DFT results

* Zr at the Σ3 (111)[1-10] symmetric tilt grain boundary in bcc Mo, one solute atom per 0.69 nm²: RPBE (remark: the same calculation in r2SCAN missed its lab check) E$_{seg}$ at the most favorable segregation site, relative to a substitutional site in bulk Mo (negative if bound) -0.49 eV